{"formula": "bare (0001) face of alpha-phase Al₂O₃", "case": "reaction Al* + GaCl3(g) → [1 Ga in Al's place]* + AlCl3(g) at a top Al atom (originally bonded to 3 O), 1.37 nm² cell", "xc": "HSE06-D3(BJ)//r²SCAN+rVV10", "remark": "not checked against measurements", "energy of reaction for the conversion [eV]": 1.19}
{"formula": "clean (1̄11)-oriented slab of monoclinic ZrO₂", "case": "reaction Zr* + 2 Al(C2H5)3(g) → [2 Al in Zr's place, with 2 C2H5 adsorbed]* + Zr(C2H5)4(g) at a top Zr atom (originally bonded to 6 O), 1.33 nm² cell", "xc": "ωB97M-V//r²SCAN+rVV10", "remark": "not checked against measurements; a state may be metastable", "energy of reaction for the conversion [eV]": -0.64}